Calculated properties

Task: estimate the LDA (VWN) result for GaNbO4 [Cmmm].
Answer: computed Eg (direct) 1.609 eV

Task: estimate the DFT-r2SCAN result for Na3InCl6 [R3, no. 146].
Answer: computed Eg (direct) 4.358 eV